Computed values

Compound	Symmetry	Method	E$_{f}$ [eV per atom]	expt.
UHf$_{3}$C$_{4}$	Cmmm, #65	DFT (PBEsol)	-0.76	-
ordered GeSe$_{1.5}$S$_{0.5}$	P2, #3	r2SCAN meta-GGA	-0.31	-
ReAlGe	I4mm	r2SCAN meta-GGA	-0.26	-
marcasite-type ruthenium ditelluride	Pnnm, #58	r²SCAN+rVV10	-0.41	RuTe2 (pyrite type, Pa-3): formation enthalpy -179 kJ/mol (298 K)
Ir$_{8}$Si	Cmmm, #65	r2SCAN meta-GGA	-0.09	-
Ba$_{2}$PdZn	R3m, #160	r²SCAN+rVV10	-0.43	-
Ru$_{2}$NbIn	Fm-3m, #225	r2SCAN meta-GGA	-0.37	-
Mn$_{8}$Sb$_{16}$O$_{33}$	P1, #1	r²SCAN+U	-1.65	-
barium hexafluorophosphate (Ba(PF$_{6}$)$_{2}$)	P-42$_{1}$m, #113	HSE06+D3	-3.08	-
SiBAsO6	C2	r2SCAN meta-GGA	-2.18	-
Ag$_{15}$CdMnIn$_{15}$Se$_{16}$S$_{16}$	P2, #3	r²SCAN+rVV10	-0.54	-
HgInGaS4	I-4	HSE06+D3	-0.63	-
Ir$_{4}$Zn$_{2}$Al$_{3}$	I4/mmm, #139	r2SCAN meta-GGA	-0.80	-
K2NiF4-type Sr$_{2}$FeO$_{4}$	-	r2SCAN meta-GGA	-2.53	-
Fe$_{2}$TiSi	F-43m, #216	r2SCAN meta-GGA	-0.29	-
AgSi2P3	Cmc21	r²SCAN+rVV10	-0.15	-